DFT results

Within band alignment (HSE06, as a correction to r²SCAN+rVV10), the (100) surface of YZnAsO (P4/nmm) (against: CdTe) is found to have a barrier for electrons from CdTe by HSE06 of 1.80 eV, a barrier for holes from CdTe by HSE06 of -1.56 eV and a limiting barrier from CdTe by HSE06 of -1.56 eV.